| Crystal | Case | Method | Remark | Result |
|---|---|---|---|---|
| NH₂(ads) on Br-precovered Mo(110) with an Br areal density of 3.6 × 10^14 cm⁻² | lateral cell area: 1.12 nm² | rev-vdW-DF2 | - | q_ads (Bader) -0.50 e; Δφ on adsorption -0.18 eV; highest harmonic wavenumber of the adsorbate 3402 cm⁻¹ |
| COS on θ = 0.25 ML O (fcc hollows, 2×2) on Ir(111) | coverage 0.98 × 10¹⁴ cm⁻², molecular state | r2SCAN+rVV10 | at best metastable, as a reacted form is lower in r2SCAN+rVV10 | adsorbate net charge from Bader analysis -0.23 e; ΔΦ 0.30 eV |